Calculated properties

Crystal, Case, Theory, Remark, Result
gaseous Ti(OiPr)3, name: triisopropoxotitanium, G0W0@ωB97X-D3(BJ)//ωB97X-D3(BJ), not checked against measurements, "binding energy of occupied level 13, counted from the highest, with levels of like energy grouped 16.1 eV; binding energy of occupied level 14, counted from the highest, with levels of like energy grouped 19.0 eV; binding energy of occupied level 15, counted from the highest, with levels of like energy grouped 19.2 eV; binding energy of occupied level 16, counted from the highest, with levels of like energy grouped 22.4 eV; binding energy of occupied level 17, counted from the highest, with levels of like energy grouped 24.2 eV; binding energy of occupied level 18, counted from the highest, with levels of like energy grouped 29.7 eV"
gaseous RuH2(PF3)4, name: dihydridotetrakis(trifluorophosphine)ruthenium, G0W0@ωB97X-D3(BJ)//ωB97X-D3(BJ), not checked against measurements, "binding energy of occupied level 13, counted from the highest, with levels of like energy grouped 22.9 eV; binding energy of occupied level 14, counted from the highest, with levels of like energy grouped 38.7 eV; binding energy of occupied level 15, counted from the highest, with levels of like energy grouped 40.2 eV"
gaseous MoCl4(NEtMe), name: tetrachloro(ethylmethylamido)molybdenum, G0W0@ωB97X-D3(BJ)//ωB97X-D3(BJ), not checked against measurements, "binding energy of occupied level 13, counted from the highest, with levels of like energy grouped 13.8 eV; binding energy of occupied level 14, counted from the highest, with levels of like energy grouped 14.0 eV; binding energy of occupied level 15, counted from the highest, with levels of like energy grouped 14.4 eV; binding energy of occupied level 16, counted from the highest, with levels of like energy grouped 15.3 eV; binding energy of occupied level 17, counted from the highest, with levels of like energy grouped 15.6 eV; binding energy of occupied level 18, counted from the highest, with levels of like energy grouped 16.5 eV"
gaseous Ni(PF3)3, name: tris(trifluorophosphine)nickel, G0W0@ωB97X-D3(BJ)//ωB97X-D3(BJ), not checked against measurements, "binding energy of occupied level 13, counted from the highest, with levels of like energy grouped 38.5 eV; binding energy of occupied level 14, counted from the highest, with levels of like energy grouped 39.9 eV"
gaseous WO2(NEt2)2, name: bis(diethylamido)dioxotungsten, G0W0@ωB97X-D3(BJ)//ωB97X-D3(BJ), not checked against measurements, "binding energy of occupied level 13, counted from the highest, with levels of like energy grouped 13.4 eV; binding energy of occupied level 14, counted from the highest, with levels of like energy grouped 13.6 eV; binding energy of occupied level 15, counted from the highest, with levels of like energy grouped 13.7 eV; binding energy of occupied level 16, counted from the highest, with levels of like energy grouped 14.4 eV; binding energy of occupied level 17, counted from the highest, with levels of like energy grouped 14.7 eV; binding energy of occupied level 18, counted from the highest, with levels of like energy grouped 15.1 eV"
gaseous PCl2(NEtMe), name: dichloro(ethylmethylamino)phosphine, G0W0@ωB97X-D3(BJ)//ωB97X-D3(BJ), -, "binding energy of occupied level 13, counted from the highest, with levels of like energy grouped 15.7 eV; binding energy of occupied level 14, counted from the highest, with levels of like energy grouped 16.6 eV; binding energy of occupied level 15, counted from the highest, with levels of like energy grouped 18.7 eV"
gaseous C2F5, name: pentafluoroethyl radical, G0W0@ωB97X-D3(BJ)//ωB97X-D3(BJ), not checked against measurements, "binding energy of occupied level 13, counted from the highest, with levels of like energy grouped 21.6 eV; binding energy of occupied level 14, counted from the highest, with levels of like energy grouped 23.4 eV; binding energy of occupied level 15, counted from the highest, with levels of like energy grouped 25.9 eV; binding energy of occupied level 16, counted from the highest, with levels of like energy grouped 26.4 eV; binding energy of occupied level 17, counted from the highest, with levels of like energy grouped 39.0 eV; binding energy of occupied level 18, counted from the highest, with levels of like energy grouped 39.7 eV"
gaseous Si(OMe)4, name: tetramethoxysilane, G0W0@ωB97X-D3(BJ)//ωB97X-D3(BJ), not checked against measurements, "binding energy of occupied level 13, counted from the highest, with levels of like energy grouped 22.4 eV; binding energy of occupied level 14, counted from the highest, with levels of like energy grouped 23.0 eV; binding energy of occupied level 15, counted from the highest, with levels of like energy grouped 31.0 eV; binding energy of occupied level 16, counted from the highest, with levels of like energy grouped 32.0 eV"
gaseous LaH(NMe2)2, name: bis(dimethylamido)hydridolanthanum, G0W0@ωB97X-D3(BJ)//ωB97X-D3(BJ), not checked against measurements, "binding energy of occupied level 13, counted from the highest, with levels of like energy grouped 24.9 eV; binding energy of occupied level 14, counted from the highest, with levels of like energy grouped 27.0 eV"
gaseous Pd(allyl), name: (allyl)palladium, G0W0@ωB97X-D3(BJ)//ωB97X-D3(BJ), not checked against measurements, "binding energy of occupied level 13, counted from the highest, with levels of like energy grouped 18.5 eV; binding energy of occupied level 14, counted from the highest, with levels of like energy grouped 21.5 eV; binding energy of occupied level 15, counted from the highest, with levels of like energy grouped 25.0 eV"
gaseous Sc(OH)(OEt)2, name: diethoxo(hydroxo)scandium, G0W0@ωB97X-D3(BJ)//ωB97X-D3(BJ), not checked against measurements, "binding energy of occupied level 13, counted from the highest, with levels of like energy grouped 29.5 eV; binding energy of occupied level 14, counted from the highest, with levels of like energy grouped 38.7 eV"
gaseous Sb(NMe2)2, name: bis(dimethylamido)antimony, G0W0@ωB97X-D3(BJ)//ωB97X-D3(BJ), not checked against measurements, "binding energy of occupied level 13, counted from the highest, with levels of like energy grouped 15.1 eV; binding energy of occupied level 14, counted from the highest, with levels of like energy grouped 15.4 eV; binding energy of occupied level 15, counted from the highest, with levels of like energy grouped 15.7 eV; binding energy of occupied level 16, counted from the highest, with levels of like energy grouped 17.3 eV; binding energy of occupied level 17, counted from the highest, with levels of like energy grouped 19.9 eV; binding energy of occupied level 18, counted from the highest, with levels of like energy grouped 20.4 eV"
gaseous Cr(CO)4(OH2), name: aquatetracarbonylchromium, G0W0@ωB97X-D3(BJ)//ωB97X-D3(BJ), not checked against measurements, "binding energy of occupied level 13, counted from the highest, with levels of like energy grouped 18.4 eV; binding energy of occupied level 14, counted from the highest, with levels of like energy grouped 18.9 eV; binding energy of occupied level 15, counted from the highest, with levels of like energy grouped 21.2 eV; binding energy of occupied level 16, counted from the highest, with levels of like energy grouped 33.5 eV; binding energy of occupied level 17, counted from the highest, with levels of like energy grouped 34.3 eV"
gaseous Si(OH)(OtBu), name: (tert-butoxo)(hydroxo)silicon, G0W0@ωB97X-D3(BJ)//ωB97X-D3(BJ), -, "binding energy of occupied level 13, counted from the highest, with levels of like energy grouped 19.5 eV"
gaseous RuH(CO)2, name: dicarbonylhydridoruthenium, G0W0@ωB97X-D3(BJ)//ωB97X-D3(BJ), not checked against measurements, "binding energy of occupied level 13, counted from the highest, with levels of like energy grouped 34.6 eV"
gaseous LaCl2(NMe2), name: dichloro(dimethylamido)lanthanum, G0W0@ωB97X-D3(BJ)//ωB97X-D3(BJ), not checked against measurements, "binding energy of occupied level 13, counted from the highest, with levels of like energy grouped 22.7 eV; binding energy of occupied level 14, counted from the highest, with levels of like energy grouped 23.1 eV; binding energy of occupied level 15, counted from the highest, with levels of like energy grouped 23.1 eV; binding energy of occupied level 16, counted from the highest, with levels of like energy grouped 25.8 eV; binding energy of occupied level 17, counted from the highest, with levels of like energy grouped 26.4 eV; binding energy of occupied level 18, counted from the highest, with levels of like energy grouped 26.7 eV"